r²SCAN run on amorphous InGaO_x (In/Ga = 3/1), O atom (bonded to 1 In and 2 Ga; to 2 In and 2 Ga without the defect; 3.15 Å from the defect) at an O vacancy (charge +2; the missing O was bonded to 2 In and 1 Ga; nearest metals Ga at 2.1 Å, In at 2.5 Å, In at 2.7 Å, In at 3.1 Å and In at 3.2 Å) (remark: such values missed their lab check; a learned potential made the glass) finished: C_Q(¹⁷O) = 4.11 MHz, asymmetry ηQ of the quadrupole coupling tensor = 0.69
LC-ωPBE-D3(BJ)/SMD//B3LYP-D4 run on breaking of the In-N bond in a cluster model of InN, In(NH2)2(NH3)-NHIn(NH2)2(NH3), on reaction with HF in the aqueous phase, 3 additional explicit H₂O, etchant at 1 mol L⁻¹, path starting with binding of the new group at the metal center (remark: this method missed its lab check; includes the metal's uptake of water; the metal may hold too few waters; forms with a further bridge, which can be much lower, were left out) finished: Gibbs free energy of association of the separated reactants into the reactant complex at 25 °C = -243.9 kJ/mol, free energy of the In–F bond-forming transition state TS1 relative to the isolated reactants at 25 °C = -223.3 kJ/mol, Gibbs free energy of the intermediate (bond intact, new non-water ligand on the metal) relative to the separated reactants at 25 °C = -244.9 kJ/mol, Gibbs free energy of TS2 (In–N bond cleavage) relative to the separated reactants at 25 °C = -192.4 kJ/mol, product-complex free energy at 25 °C, referenced to the free reactants = -219.6 kJ/mol